First-principles data

## CoRh in P6̄m2, (112̄0) plane strained biaxially by +1.5%
DFT (r2SCAN) results
remark: doubtful: it includes the strain energy of another functional's geometry
strain energy: 0.349 meV atom⁻¹

## AlAs₂Ga₂Sb in Imm2, under uniaxial strain of +2.25% in the [100] direction
DFT (PBEsol) results
strain energy: 3.651 meV atom⁻¹
applied uniaxial stress (σ > 0 for tension): 2.091 GPa

## ScB2N3 in Fmm2, on the lattice of AlB2N3
r2SCAN+rVV10 results
remark: doubtful
directionally averaged hole effective mass (harmonic mean): 1.678 m_e

## D023 hafnium trialuminide in I4/mmm, under uniaxial strain of +2% in the [001] direction
DFT (r2SCAN) results
density of states N(E) averaged over approximately EF ± 0.2 eV: 0.246 states/eV per atom

## ordered Cd₀.₅Hg₀.₅Se in P4̄m2
DFT (PBEsol) results
average volume per atom: 28.4 A^3/atom

## S₄SnV in P3̄m1
DFT (r2SCAN) results
net spin moment: 0.17 μB per atom

## hcp cadmium metal
AM05 results
density of states N(E) averaged over approximately EF ± 0.2 eV: 0.223 states/eV per atom
mean Fermi velocity ⟨vF⟩: 13.35 10⁵ m/s

## GeIn₂O₇Si in Cm, (010) plane strained biaxially by -1%
DFT (r2SCAN) results
remark: doubtful
directionally averaged hole effective mass (harmonic mean): 2.052 m_e

## AgInOS in P3m1, at p = 2 GPa
DFT (PBE) results
lattice parameter a: 3.735 angstrom
lattice constant c: 6.496 angstrom
density: 5.729 g/cm3
average nearest-neighbor distance: 2.315 angstrom
smallest first-neighbour distance of oxygen: 2.213 angstrom
d_max from O to its first coordination shell: 2.405 angstrom

## Bi2TaNb3Ge4Sb2 in I4mm
SevenNet-l3i5 (machine-learned potential) results
average volume per atom: 20.1 A^3/atom

## Ba₂O₆TiZr in Pmm2, at p = 3 GPa
DFT (PBEsol) results
average volume per atom: 13.6 A^3/atom

## HfTiS2Se2, sheet, +1.6% uniaxial strain along a shortest lattice vector
PBEsol+SOC results
density of states N(E) averaged over approximately EF ± 0.2 eV: 0.090 states/eV per atom

## ordered MoS₁.₅Se₀.₅, 2D slab
DFT (r2SCAN) results
remark: doubtful
ionization potential: 5.65 eV

## LuAl3O6 in R3, +0.8% uniaxial strain along [1-100]
HSEsol results
calculated E_gap: 6.55 eV

## Ga2LuAlO6 in R3
SevenNet-0 (machine-learned potential) results
arithmetic mean of the Voigt and Reuss shear moduli: 75.21 GPa
aggregate Young's modulus Y (VRH): 197.5 GPa
elastic stiffness coefficient c11: 317.9 GPa
elastic stiffness coefficient c12: 154.7 GPa
elastic stiffness coefficient c13: 101.2 GPa
elastic stiffness coefficient c33: 258.3 GPa

## Mg₂S₄SeZn₃ in R3m, lattice fixed to that of Cd₂Zn₃S₄Se
DFT (PBEsol) results
total (electronic + ionic) dielectric constant: 8.9

## ordered Ta₁.₅Nb₁.₅Sn in Pmm2, under uniaxial strain of -1% in the [100] direction
PET-OMat-S (machine-learned potential) results
average volume per atom: 18.9 A^3/atom

## La4CuAlO8 in C2/m, +2.4% biaxial strain in the (010) plane
DFT (PBEsol) results
d_max from Al to its first coordination shell: 1.836 angstrom
relative change in the (010) interplanar spacing: -1.938 %

## Au₂CdPr in Fm3̄m, (001) plane strained biaxially by +2.25%
DFT (PBEsol) results
remark: not the ground state
density: 12.45 g/cm3
average nearest-neighbor distance: 3.040 angstrom
smallest first-neighbour distance of gold: 3.040 angstrom
d_max from Au to its first coordination shell: 3.040 angstrom
relative change in the (001) interplanar spacing: -2.970 %

## O₆Pb₂SnTi in P4/mmm
TASK results
directionally averaged hole effective mass (harmonic mean): 0.546 m_e

## ordered Ga₂Se₀.₅S₂.₅, 2D slab
DFT (PBE) results
lattice parameter a: 3.570 angstrom

## SrTaP2Br in Ima2
DFT (PBEsol) results
average volume per atom: 24.3 A^3/atom

## ordered Ge₀.₇Si₀.₃ in R3m, (0001) plane strained biaxially by +1.5%
Tersoff (force field) results
average volume per atom: 22.3 A^3/atom

## Ge₄Na₂Ni₃Pd₃ in P6/mmm, under uniaxial strain of -1% in the [0001] direction
DFT (PBE) results
lattice parameter a: 5.588 angstrom
lattice constant c: 7.444 angstrom
density: 6.861 g/cm3
average nearest-neighbor distance: 2.563 angstrom
smallest first-neighbour distance of germanium: 2.380 angstrom
d_max from Ge to its first coordination shell: 2.548 angstrom